formula & space group & case & functional & remark & surface energy γ [J/m^2] \\
\hline
cubic NbMnRuIr(110) & F-43m, No. 216 & film thickness 8.7 Å & SevenNet-l3i5 (machine-learned potential) & - & 1.96 \\
trigonal PtSbSe(11-20) & P3m1, No. 156 & film thickness 15.5 Å & r2SCAN+SOC & doubtful: it includes the strain energy of another functional's geometry & 0.80 \\
orthorhombic Cu₂GeS₂Se(010) & Imm2, No. 44 & film thickness 22.4 Å & hybrid DFT (HSE06) & doubtful: it includes the strain energy of another functional's geometry & 0.30 \\
cubic VMo(001) & Fd-3m, No. 227 & film thickness 10.6 Å & PET-OMat-S (machine-learned potential) & - & 2.99 \\